First-principles data

| formula | system | method | remark | principal ¹⁹⁷Au hyperfine value (smallest in size) [MHz] | principal ¹⁹⁷Au hyperfine value (middle in size) [MHz] | principal ¹⁹⁷Au hyperfine value (largest in size) [MHz] | core-polarization part of the isotropic ¹⁹⁷Au hyperfine coupling [MHz] |
|---|---|---|---|---|---|---|---|
| cubic gallium phosphide | Au_Ga defect, charge +1, spin 3/2, about Td symmetry, nucleus: Au with 4 P at 2.42 Å, part of the defect and with the most spin | HSE06 hybrid DFT | transition-metal guests' couplings missed their lab check; the ground state is unsure; the orbital term is left out, and may be large | -59.7 | -59.7 | -59.7 | -15.2 |